DFT results

(110)-oriented zinc-blende gallium antimonide surface (F-43m), 8.6-Å-thick slab | HSE06@PBE | electron affinity 3.7 eV [observed: electron affinity 4.06 eV (single crystal, (110) face, photoelectric threshold minus gap)]